According to rev-vdW-DF2, pyridine adsorbed on bare Ir(111) (coverage 0.98 per nm², intact) has a shortest adsorbate–surface C–Ir distance of 2.19 angstrom.
According to rev-vdW-DF2, CH2CHCC adsorbed on the Al/Ir-terminated IrAl(110) surface has a shortest C-Ir distance (adsorbate C, surface Ir) of 1.96 angstrom, a shortest C-Al distance (adsorbate C, surface Al) of 2.18 angstrom, a r_max(C–C), adsorbate-internal bonds of 1.51 angstrom and a maximum C–H bond distance in the adsorbate of 1.10 angstrom.